Calculated properties

Ca₂PtGe₂ (space group C2/m), lead atom occupying a germanium lattice site (Pb_Ge) (4-fold site), 1 out of 12 by r²SCAN → density of states within about 0.4 eV of the Fermi energy 0.393 states/eV per atom
TiCoP (space group Pnma), (0 1 0) slab, 3.5 Å thick film by HSEsol → theoretical band-gap energy 0.00 eV
V8Ga2C3N3 (space group P-3m1) by r²SCAN → density of states within about 0.4 eV of the Fermi energy 0.607 states/eV per atom
TaWN (space group P3m1), neutral native nitrogen interstitial (Nᵢ), 27-site supercell, all Δμ = 0 relative to the elemental phases by PBEsol (remark: doubtful) → formation energy -0.50 eV
Ti2MoSb (space group P4/mmm), Zr substituting for Ti, 1 in 16 by PBEsol → substitution energy 0.22 eV
Ta₅Nb₃C₂N₂ (space group P3m1), hafnium atom occupying a niobium lattice site (Hf_Nb) (site 1 of 3), 1 out of 12 by r²SCAN+rVV10 → substitution energy -0.35 eV
Sr₂LaRh (space group Cm), neutral rhodium monovacancy (V_Rh), 36-site supercell, all Δμ = 0 relative to the elemental phases by HSE06 (remark: doubtful: it includes the strain energy of another functional's geometry) → formation energy 1.18 eV
KPrTe2 (space group R-3m), (11-20) surface, 4.6 Å film by PBEsol → CBM depth below vacuum 4.12 eV
Y₂CdZnAs₂O₂ (space group P4̄m2) by r²SCAN → mean atomic volume 18.1 Å3/atom
FeNi5P (space group P4/mmm), Ru substituting for Fe, 1 in 4 by r²SCAN → density of states within about 0.4 eV of the Fermi energy 0.578 states/eV per atom, near-EF spin polarization -22.74 %, total magnetic moment per cell 19.32 μB, highest spin magnetic moment among all atomic sites 3.402 μB
ScHf₂Zr₄ (space group R3̄m), (101̄1) slab, 8.2 Å thick film by r²SCAN+SOC → work function Φ 3.70 eV
Ca₂Mg₂CuP₃ (space group P6₃/mmc), neutral calcium-on-magnesium antisite (Ca_Mg), 48-atom simulation cell by HSE06 → theoretical energy gap between occupied and unoccupied states 1.169 eV
TaMoO4 (space group I41md) by PBEsol (remark: without LO-TO splitting) → maximum zone-center phonon frequency (no LO-TO splitting) 752 cm⁻¹
Nb₃WPt₂Al₆ (space group R3m) by MACE-MPA-0 (machine-learned potential) → Voigt–Reuss–Hill shear modulus 79.62 GPa, Young's modulus (Voigt–Reuss–Hill average) 207.3 GPa, maximum zone-centre vibrational frequency of the computational cell 391.6 cm⁻¹, energy relative to the composition-weighted average of W₂PtAl₃ and Nb₂PtAl₃ in their R3̄m forms 3.161 meV/atom, Poisson's ratio (Voigt–Reuss–Hill average) 0.302, longitudinal wave velocity of the polycrystalline aggregate 5.534 km/s
ordered ZrBr₂.₅Cl₀.₅ (space group Amm2), neutral native zirconium interstitial (Zrᵢ), 32-atom simulation cell by r²SCAN+D3(BJ) → maximum host-atom displacement 0.494 Å
Ga3N2As (space group P3m1), Si substituting for Ga (site 3 of 6), 1 in 18 by r²SCAN → cell length a 3.454 Å, c 17.02 Å, average distance from the dopant site to its 4 nearest neighbors 1.829 Å, ΔV/V (per-atom volumes) -0.029 %
Zr₂TiN₃ (space group P6̄2c) by r²SCAN → density of states within about 0.4 eV of the Fermi energy 0.556 states/eV per atom, energy relative to the composition-weighted average of TiN and ZrN in their P6̄2m forms 53.39 meV/atom
LaMnF₅ (space group C2/c), calcium atom occupying a lanthanum lattice site (Ca_La), 1 out of 4 by r²SCAN (remark: not the ground state) → cell length a 9.312 Å, unit-cell parameter b 6.903 Å, c 7.842 Å, average distance from the dopant site to its 7 nearest neighbors 2.342 Å, ΔV/V (per-atom volumes) -5.026 %
Fe₄Ir₃Ni (space group C2/m), copper atom occupying an iron lattice site (Cu_Fe), 1 out of 16 by PBEsol (remark: not the ground state) → cell length a 5.207 Å, unit-cell parameter b 5.206 Å, c 7.618 Å, average distance from the dopant site to its 12 nearest neighbors 2.600 Å, ΔV/V (per-atom volumes) 0.113 %
V₇Al (space group R3̄m), thallium atom occupying an aluminum lattice site (Tl_Al), 1 out of 4 by r²SCAN+SOC → substitution energy 1.51 eV
Pt3CuAl2 (space group P4/mmm) by MACE-MPA-0 (machine-learned potential) (remark: without LO-TO splitting) → maximum zone-center phonon frequency (no LO-TO splitting) 302 cm⁻¹
TiWB₂ (space group Amm2), neutral titanium monovacancy (V_Ti), 28-site supercell, all Δμ = 0 relative to the elemental phases by HSE06 (remark: doubtful: it includes the strain energy of another functional's geometry) → formation energy 5.68 eV
Si5Ge4Sn (space group Cm), neutral Ge interstitial, 30-atom cell by r²SCAN → maximum host-atom displacement 0.180 Å
AgZn₂Ga (space group R3m) by LDA → density of states within about 0.4 eV of the Fermi energy 0.283 states/eV per atom